Simulation summary

Q: What does PBEsol give for Y₂NbVO₈ in I-4m2?
A: The shear modulus (Hill average) is 46.26 GPa, the Young's modulus (Hill average) is 124.8 GPa, the highest zone-centre vibration of the computed cell is 904.6 cm⁻¹, the energy of mixing from YVO4 and YNbO4 in the I41/amd structure is 1.165 meV/atom, the Poisson's ratio (Hill average) is 0.348 and the longitudinal speed of sound in a polycrystal is 6.628 km/s.

Q: What does PET-OMat-S (machine-learned potential) give for LaYHgZn in F-43m?
A: The shear modulus (Hill average) is 19.53 GPa, the Young's modulus (Hill average) is 51.84 GPa, the elastic constant C11 is 67.77 GPa, the elastic constant C12 is 40.96 GPa, the elastic constant C44 is 25.14 GPa and the Poisson's ratio (Hill average) is 0.327.

Q: What does MACE-MPA-0+D3(BJ) (machine-learned potential) give for MgZn₅Se₆ in P3m1?
A: The shear modulus (Hill average) is 23.18 GPa, the Young's modulus (Hill average) is 61.90 GPa, the elastic constant C11 is 95.21 GPa, the elastic constant C12 is 51.26 GPa, the elastic constant C13 is 38.54 GPa and the elastic constant C33 is 116.6 GPa.

Task: estimate the PET-OMat-S+D3(BJ) (machine-learned potential) result for YScIn₂N₄ in R-3m.
Answer: shear modulus (Hill average) 91.92 GPa, Young's modulus (Hill average) 234.2 GPa, elastic constant C11 329.3 GPa, elastic constant C12 107.8 GPa, elastic constant C13 93.44 GPa and elastic constant C33 306.3 GPa

Task: estimate the PET-OMAD-S (machine-learned potential) result for InGaAlSb₃ in Cm.
Answer: shear modulus (Hill average) 23.34 GPa, Young's modulus (Hill average) 59.80 GPa, Poisson's ratio (Hill average) 0.281, Vickers hardness (empirical estimate) 3.524 GPa, longitudinal speed of sound in a polycrystal 3.834 km/s and transverse speed of sound in a polycrystal 2.115 km/s

Task: estimate the PET-MAD-S 1.6 (machine-learned potential) result for InGaBP₃ in P6₃mc.
Answer: shear modulus (Hill average) 48.44 GPa, Young's modulus (Hill average) 122.6 GPa, elastic constant C11 139.8 GPa, elastic constant C12 54.62 GPa, elastic constant C13 44.69 GPa and elastic constant C33 232.6 GPa

Q: What does PET-OMat-S (machine-learned potential) give for LiFeF₆ in R-3?
A: The shear modulus (Hill average) is 16.46 GPa, the Young's modulus (Hill average) is 39.47 GPa, the elastic constant C11 is 41.26 GPa, the elastic constant C12 is 2.71 GPa, the elastic constant C13 is 16.16 GPa and the elastic constant C33 is 50.36 GPa.

Q: What does SevenNet-l3i5 (machine-learned potential) give for CsRb2Na3As2 in R-3m?
A: The shear modulus (Hill average) is 5.18 GPa, the Young's modulus (Hill average) is 13.71 GPa, the elastic constant C11 is 18.45 GPa, the elastic constant C12 is 8.67 GPa, the elastic constant C13 is 8.68 GPa and the elastic constant C33 is 30.76 GPa.

Task: estimate the r2SCAN result for half-Heusler ScPdBi in F-43m.
Answer: shear modulus (Hill average) 40.93 GPa, Young's modulus (Hill average) 107.6 GPa, elastic constant C11 140.5 GPa, elastic constant C12 74.47 GPa, elastic constant C44 47.27 GPa and Poisson's ratio (Hill average) 0.314

Q: What does PBEsol give for Ga₂AlSbAs₂ in Cm?
A: The shear modulus (Hill average) is 37.24 GPa, the Young's modulus (Hill average) is 93.39 GPa, the Poisson's ratio (Hill average) is 0.254, the Vickers hardness (empirical estimate) is 5.623 GPa and the longitudinal speed of sound in a polycrystal is 4.794 km/s.

Task: estimate the PET-MAD-S 1.6 (machine-learned potential) result for ordered PtTa₀.₇₅Nb₀.₂₅ in I4/mmm.
Answer: shear modulus (Hill average) 115.2 GPa, Young's modulus (Hill average) 296.1 GPa, elastic constant C11 422.1 GPa, elastic constant C12 97.21 GPa, elastic constant C13 155.7 GPa and elastic constant C33 416.7 GPa

Task: estimate the MACE-MPA-0 (machine-learned potential) result for CsRbSiH₆ in F-43m.
Answer: shear modulus (Hill average) 3.17 GPa, Young's modulus (Hill average) 8.95 GPa, highest zone-centre vibration of the computed cell 1719 cm⁻¹, energy of mixing from Cs2SiH6 and Rb2SiH6 in the Fm-3m structure 9.822 meV/atom, Poisson's ratio (Hill average) 0.413 and longitudinal speed of sound in a polycrystal 2.755 km/s

Q: What does PBEsol give for ZnLa₂SiO₆ in R-3?
A: The shear modulus (Hill average) is 56.51 GPa, the Young's modulus (Hill average) is 153.6 GPa, the elastic constant C11 is 260.2 GPa, the elastic constant C12 is 159.8 GPa and the elastic constant C13 is 117.6 GPa.

Task: estimate the MACE-MPA-0 (machine-learned potential) result for Zr₂MoTiSi₄ in Pm.
Answer: shear modulus (Hill average) 91.36 GPa, Young's modulus (Hill average) 229.0 GPa, Poisson's ratio (Hill average) 0.253, longitudinal speed of sound in a polycrystal 6.985 km/s, transverse speed of sound in a polycrystal 4.014 km/s and elastic Debye temperature 526.1 K

Q: What does PBEsol give for RuGa₂ in I4/mmm?
A: The shear modulus (Hill average) is 101.6 GPa, the Young's modulus (Hill average) is 256.6 GPa, the elastic constant C11 is 266.5 GPa, the elastic constant C12 is 152.1 GPa, the elastic constant C13 is 121.9 GPa and the elastic constant C33 is 299.3 GPa.

Q: What does PET-OMat-S (machine-learned potential) give for V3Mn in Cmmm?
A: The shear modulus (Hill average) is 54.76 GPa, the Young's modulus (Hill average) is 150.0 GPa, the Poisson's ratio (Hill average) is 0.369, the longitudinal speed of sound in a polycrystal is 6.232 km/s, the transverse speed of sound in a polycrystal is 2.835 km/s and the elastic Debye temperature is 408.3 K.

Q: What does PET-OMAD-S (machine-learned potential) give for BaSrIr₂Ge₆ in Amm2?
A: The shear modulus (Hill average) is 33.49 GPa, the Young's modulus (Hill average) is 89.18 GPa, the highest zone-centre vibration of the computed cell is 248.7 cm⁻¹, the energy of mixing from BaIrGe3 and SrIrGe3 in the I4mm structure is 1.915 meV/atom, the Poisson's ratio (Hill average) is 0.331 and the longitudinal speed of sound in a polycrystal is 3.945 km/s.

Q: What does MACE-MPA-0 (machine-learned potential) give for YPdGa₂ in R-3m?
A: The shear modulus (Hill average) is 35.01 GPa, the Young's modulus (Hill average) is 91.39 GPa, the elastic constant C11 is 158.6 GPa, the elastic constant C12 is 66.34 GPa, the elastic constant C13 is 48.14 GPa and the elastic constant C33 is 93.24 GPa.

Task: estimate the PBEsol result for ScPtP in F-43m.
Answer: shear modulus (Hill average) 48.96 GPa, Young's modulus (Hill average) 131.8 GPa, elastic constant C11 188.3 GPa, elastic constant C12 120.0 GPa and elastic constant C44 62.32 GPa

Q: What does PET-OMat-S (machine-learned potential) give for Hf₂TiNbGe₂ in P-4m2?
A: The shear modulus (Hill average) is 60.14 GPa, the Young's modulus (Hill average) is 158.0 GPa, the elastic constant C11 is 178.2 GPa, the elastic constant C12 is 146.7 GPa, the elastic constant C13 is 87.01 GPa and the elastic constant C33 is 277.7 GPa.

Task: estimate the PET-OMat-S (machine-learned potential) result for ordered Cd₀.₂₅Zn₀.₇₅O in R-3m.
Answer: shear modulus (Hill average) 51.12 GPa, Young's modulus (Hill average) 137.8 GPa, elastic constant C11 224.5 GPa, elastic constant C12 122.0 GPa, elastic constant C13 104.1 GPa and elastic constant C33 246.7 GPa

Task: estimate the SevenNet-0 (machine-learned potential) result for Ni₃Au₂Bi in P-6m2.
Answer: shear modulus (Hill average) 31.45 GPa, Young's modulus (Hill average) 86.59 GPa, elastic constant C11 163.9 GPa, elastic constant C12 109.6 GPa, elastic constant C13 76.18 GPa and elastic constant C33 199.4 GPa

Q: What does PBEsol give for Cd₄SnSiO₈ in P2/m?
A: The shear modulus (Hill average) is 49.71 GPa, the Young's modulus (Hill average) is 135.0 GPa, the highest zone-centre vibration of the computed cell is 760.7 cm⁻¹, the Poisson's ratio (Hill average) is 0.358, the longitudinal speed of sound in a polycrystal is 5.545 km/s and the transverse speed of sound in a polycrystal is 2.607 km/s.

Task: estimate the EAM (force field) result for MoCu₅ in Cmmm (remark: doubtful: it relaxed to a cell whose proportions differ from the given one's by over 8%).
Answer: shear modulus (Hill average) 35.07 GPa, Young's modulus (Hill average) 96.72 GPa, Poisson's ratio (Hill average) 0.379, longitudinal speed of sound in a polycrystal 4.589 km/s, transverse speed of sound in a polycrystal 2.025 km/s and elastic Debye temperature 286.6 K

Task: estimate the MACE-MPA-0 (machine-learned potential) result for Li2TlAsCl6 in R-3.
Answer: shear modulus (Hill average) 7.90 GPa, Young's modulus (Hill average) 20.50 GPa, elastic constant C11 39.86 GPa, elastic constant C12 13.58 GPa, elastic constant C13 8.34 GPa and elastic constant C33 20.79 GPa

Q: What does PET-MAD-S 1.6 (machine-learned potential) give for GaBP2 in Cm?
A: The shear modulus (Hill average) is 86.67 GPa, the Young's modulus (Hill average) is 207.8 GPa, the highest zone-centre vibration of the computed cell is 721.1 cm⁻¹, the energy of mixing from GaP and BP in the P63mc structure is 136.8 meV/atom, the Poisson's ratio (Hill average) is 0.199 and the Vickers hardness (empirical estimate) is 13.09 GPa.

Task: estimate the PET-OMAD-S (machine-learned potential) result for RbCsTl₂BrCl₃ in Pm.
Answer: shear modulus (Hill average) 7.10 GPa, Young's modulus (Hill average) 18.82 GPa, Poisson's ratio (Hill average) 0.325, longitudinal speed of sound in a polycrystal 2.412 km/s, transverse speed of sound in a polycrystal 1.227 km/s and elastic Debye temperature 124.2 K

Task: estimate the PET-MAD-S 1.6+D3(BJ) (machine-learned potential) result for HgZnSTe in I212121.
Answer: shear modulus (Hill average) 19.64 GPa, Young's modulus (Hill average) 52.59 GPa, Poisson's ratio (Hill average) 0.339, longitudinal speed of sound in a polycrystal 3.469 km/s, transverse speed of sound in a polycrystal 1.714 km/s and elastic Debye temperature 192.3 K

Q: What does PET-OMat-S (machine-learned potential) give for TaVSi₂As₂ in P4mm?
A: The shear modulus (Hill average) is 107.1 GPa, the Young's modulus (Hill average) is 260.2 GPa, the elastic constant C11 is 274.5 GPa, the elastic constant C12 is 94.74 GPa, the elastic constant C13 is 83.97 GPa and the elastic constant C33 is 295.8 GPa.

Task: estimate the MACE-MPA-0 (machine-learned potential) result for B₃AlPSb₃ in R3m.
Answer: shear modulus (Hill average) 30.29 GPa, Young's modulus (Hill average) 82.25 GPa, elastic constant C11 126.7 GPa, elastic constant C12 59.52 GPa, elastic constant C13 89.57 GPa and elastic constant C33 167.8 GPa

Task: estimate the PBEsol result for ZnHg₄SSe₄ in Imm2.
Answer: shear modulus (Hill average) 16.35 GPa, Young's modulus (Hill average) 44.68 GPa, Poisson's ratio (Hill average) 0.366, longitudinal speed of sound in a polycrystal 3.200 km/s, transverse speed of sound in a polycrystal 1.470 km/s and elastic Debye temperature 165.1 K

Task: estimate the PET-OMAD-S (machine-learned potential) result for Nb₂W₃ in R-3m.
Answer: shear modulus (Hill average) 79.82 GPa, Young's modulus (Hill average) 215.0 GPa, elastic constant C11 338.2 GPa, elastic constant C12 178.1 GPa, elastic constant C13 184.0 GPa and elastic constant C33 332.5 GPa